DFT results

## the reaction SiH2I2* → SiH2I* + I* on Co/Si-terminated CoSi(100) precovered with 1.3 iPr-amd per nm², 1.56 nm² cell, iPr-amd: N,N'-diisopropylacetamidinate
rev-vdW-DF2 results
transition-state Si–I bond length for the bond being broken: 3.36 angstrom
ν‡ (magnitude of the imaginary frequency, fixed slab): 113 cm^-1
total net Bader charge of the adsorbed species in the TS geometry: -0.48 e
zero-point energy correction to the forward activation energy: -0.02 eV

## oxidative addition RuCl2(CO)2(g) + H2O(g) → RuH(OH)Cl2(CO)2(g)
ωB97X-D3(BJ) results
distance in the product between the formerly bonded O and H atoms: 2.39 angstrom
BO_Mayer(O–H) of the broken bond in the product: 0.05
Ru-O distance in the product (new bond): 1.86 angstrom
Mayer bond order of the new Ru-O bond in the product: 1.07
Ru-H distance in the product (new bond): 1.56 angstrom
Mayer bond order of the new Ru-H bond in the product: 0.84

## rock-salt PbSe in Fm-3m, C on Se's site, with the pure elements as reservoirs
r²SCAN+rVV10 with HSE06 band edges results
remark: not checked against measurements
formation energy ΔE_f with the Fermi level at the center of the bandgap: 5.47 eV
favored charge state for the Fermi level at the gap center: -2 e

## reaction Ru(acac)2(CO)2* + H* → Ru(acac)(CO)2* + Hacac* on Ru(10-15) precovered with 8.9 H per nm², 1.69 nm² cell, Hacac: acetylacetone (enol), acac: acetylacetonate
harmonic transition-state theory on rev-vdW-DF2 results
remark: this method missed its lab check on clean surfaces' barriers; DFT didn't follow the whole path; may be too fast, as any rise to the separated fragments isn't counted
log10 of the forward rate constant in site⁻¹ s⁻¹ at 200 °C and unit coverages: 1.9
log10 of the forward rate constant in site⁻¹ s⁻¹ at 300 °C and unit coverages: 4.0
log10 of the forward rate constant in site⁻¹ s⁻¹ at 400 °C and unit coverages: 5.5

## NH2 adsorbed on the Mo(321) surface precovered with 7.2 × 10^14 Cl atoms/cm², 1.11 nm² surface supercell
r²SCAN+rVV10//rev-vdW-DF2 results
remark: the same calculation in rev-vdW-DF2 missed its lab check on clean surfaces
formation energy referenced to gas-phase NH3 and H2: -1.40 eV
adsorption energy relative to that on the clean surface (positive = destabilized): 0.47 eV

## amorphous GaZnO_x (Ga/Zn = 2/1), O vacancy (charge +1; the missing O was bonded to 2 Ga and 1 Zn; nearest metals Ga at 1.7 Å, Ga at 1.8 Å, Zn at 2.1 Å, Zn at 3.1 Å and Ga at 3.3 Å)
hybrid DFT (HSE06) results
remark: not checked against measurements; a learned potential made the glass
energy relative to the average of the two neighboring charge states (positive if this form is never stable): 1.15 eV

## hydroxylated alpha-Al2O3 (0001) surface with 15.3 bridging OH groups per square nanometre, reaction O-H* + Ga2Cl6 → O-Ga2Cl5* + HCl (first ligand exchange), surface cell area 1.37 nm²
ωB97M-V//r²SCAN+rVV10 results
remark: r2SCAN+rVV10 missed its lab check on barriers; a barrierless path may exist; a higher saddle may lie on the way; other bonds change too
reverse barrier from the adsorbed products: 0.49 eV

## the aqueous cleavage of the Si-N bond of Si(NH2)2(OH)-NHSiH3 (a cluster model of silicon nitride) by HF2⁻, 1 further explicit water, etchant at 1 mol/L, associative path
ωB97M-V/SMD//B3LYP-D4 results
remark: this method missed its lab check; the change with temperature is unreliable; probably overstates the barrier, as another protonated group would leave first; with so few waters the barrier may be far off; ωB97M-V's Si-N barriers are far below those from measured etch rates
largest free energy barrier at 80 °C measured from the reactants or any preceding minimum: 68.9 kJ mol⁻¹
base-10 logarithm of the per-bond Eyring rate in s⁻¹ at 80 °C and an etchant concentration of 1 mol L⁻¹: 2.7